- Si-doped GaAlAs₂ (P-4m2, 3.12% of As sites substituted, 6.8×10²⁰ cm⁻³), ordered alloy, periodic array of neutral dopants, at the undoped r2SCAN lattice, no spin-orbit coupling: LAK on r2SCAN geometries (remark: not checked against measurements) depth of the Fermi level below the VBM 0.171 eV, Fermi level position below the conduction band minimum 1.913 eV